Crystal & System & Functional & Remark & Shortest Ni–Si bond length [Å] & Longest Ni–Si bond length [Å] & Ni–Ta bond length to the adsorbate [Å] \\
\hline
bare NiSi(010), in the setting Pnma, whose b is the shortest axis & surface Ni atom (bonded to 5 Si, and to Ta of the adsorbate; level with the adsorbate-free surface's top heavy atom) beside reacted Ta(NMe2)5 (split into C8H24N4Ta (on Ni and Si) and C2H6N (on Ni and Si)), coverage 0.44 per nm² & r2SCAN+rVV10 & the thin slab distorts; the surface is metastable, as it has a lower form; other products may be lower & 2.30 & 2.59 & 2.80 \\